At the DFT (r2SCAN) level, the Hg$_{5}$Te$_{4}$Se(11-20) surface (R3m, no. 160) shows an E$_{surf}$ of 0.1 J/m2.

According to DFT (r2SCAN), the K$_{3}$As$_{2}$Te$_{4}$(011) surface (P2$_{1}$/c, no. 14) has an E$_{surf}$ of 0.2 J/m2.

At the r2SCAN+rVV10 level, the (102) surface of ThNbGe2 (Pnma) shows an E$_{surf}$ of 1.6 J/m2.

According to DFT (r2SCAN), the PbB$_{4}$O$_{7}$(010) surface (Pmn2$_{1}$, no. 31) has an E$_{surf}$ of 0.8 J/m2.